DFT results

a-SiO₂ with a surface OH coverage of 4.1 per nm², reaction RuCpEt(CO)2 → Ru(C5H5)Et(CO)* + CO (RuCpEt(CO)2 = dicarbonyl(cyclopentadienyl)(ethyl)ruthenium), surface cell area 1.45 nm² | ωB97M-V//r²SCAN+rVV10 (remark: r2SCAN+rVV10 missed its lab check on barriers; one patch of a glass that a learned potential made; the slab has a lower form) | activation barrier (from the adsorbed state) 2.14 eV | transition-state energy (relative to the separated reactants) 1.11 eV
hydrogen-terminated Si(001)-2×1 surface, reaction Si3H8(g) + H* → Si2H5* + SiH4(g) (exchange with a surface group; the molecule's Si atom gives one of its own H atoms to the leaving group, and takes the surface's) at a surface Si atom, 2.36 nm² supercell | ωB97M-V//r²SCAN+rVV10 with a CCSD(T) cluster correction (remark: not checked against measurements) | activation barrier (from the adsorbed state) 1.77 eV | transition-state energy (relative to the separated reactants) 1.18 eV | reverse barrier (from the adsorbed products) 1.87 eV | overall barrier (largest rise from any state to a later one, desorption included) 1.77 eV